Calculated properties

crystal, space group, system, theory, remark, result
decomposition of surface-bound N₂H₄ to surface-bound NH₂NH and H on Mo(110) with 10.7 coadsorbed O atoms per nm², -, A = 1.12 nm², harmonic transition-state theory on optB88-vdW//rev-vdW-DF2, "the same calculation in rev-vdW-DF2 missed its lab check on clean surfaces' barriers; the layer has a lower arrangement that the search missed; the barrier may be too high, as the path starts above the reactants' lowest state", "200 °C forward rate constant, log10(k/s⁻¹) 2.4; 300 °C forward rate constant, log10(k/s⁻¹) 4.2; 400 °C forward rate constant, log10(k/s⁻¹) 5.5"
substitutional Mg on an Ga site near the amorphous Al₂O₃/amorphous InGaZnO₄ interface, -, "2.3 Å deep in a-InGaZnO₄, measured from interface 1", HISS, one site in one model; shallow levels aren't counted; includes a wider rearrangement of the stack, energetically favored charge state with the Fermi level at the top of the valence band of amorphous InGaZnO₄ 1 e; most stable charge state when E_F lies at the CBM of a-InGaZnO₄ -1 e
Ni_Pd defect 4.5 Å below the Pd(111) surface, -, -, rev-vdW-DF2, "magnetic, but relaxed without spin", Ni height above the topmost atoms of the clean surface -4.53 angstrom; Δr(Ni) relative to the lattice site 0.02 angstrom; closest nickel–palladium contact distance 2.71 angstrom; Bader effective charge of Ni 0.28 e; maximal displacement magnitude among host atoms 0.07 angstrom
the gas-phase dissociative electron attachment e⁻ + BH2(OSiMe3) → BH(OSiMe3)⁻ (rearranged) + H, -, -, ωB97M-V//ωB97X-D3(BJ), not checked against measurements, minimum energy thermochemically required for the reaction at 0 K 3.06 eV
quartz (SiO₂), #154, "V_O, μ_tot(q = +1) = 1 μB, μ_tot(q = 0) = 0 μB, q = 0 in a metastable atomic configuration", HSE, one charge is never the lowest (negative U); such energies were too low in their lab check, "vertical optical emission energy, conduction band to defect, charge +1 before capture 1.34 eV; vertical photoionization energy for electron emission from charge state 0 4.43 eV; photon energy of vertical emission on hole capture at charge 0, if radiative 3.39 eV; vertical photoionization energy for hole emission from charge state +1 6.48 eV"
amorphous indium gallium zinc oxide with an atomic ratio of In:Ga:Zn = 5:1:6, -, "O atom (bonded to 1 In and 3 Zn; 3.86 Å from the defect) at interstitial H (charge +1; as a hydroxyl; nearest metals In at 2.5 Å, In at 2.7 Å, In at 2.7 Å, Zn at 2.8 Å and Zn at 3.0 Å)", r²SCAN, "not checked against measurements; a learned potential made the glass; without the cell's charged background, about 0.2 eV higher per unit of positive charge; with the core hole its sign may differ", "initial-state contribution to the O 1s binding energy shift from the average over O atoms in the defect-free film -0.30 eV; ΔE_B(O 1s, initial state) with respect to the same site in the defect-free cell -0.04 eV"
wurtzite ZnO, P63mc, "Ru on Zn's site, charge +2, atom: Zn with 3 O at 1.90 to 1.91 Å, 5.3 Å from the defect", r²SCAN, -, net Bader charge on Zn in the ground state 1.23 e; Zn Bader charge variation ΔQ with respect to the perfect lattice -0.04 e
gas-phase DEA channel BCl₂(OSiH₃) + e⁻ → BCl₂ + SiH₃O⁻, -, -, B2GP-PLYP-D3(BJ)//ωB97X-D3(BJ), not checked against measurements, minimum energy thermochemically required for the reaction at 0 K 3.22 eV